crystal, symmetry, theory, remark, ΔE_f [eV per atom]
HfMoCN, Pm, PBE, doubtful: it includes the strain energy of another functional's geometry, -0.6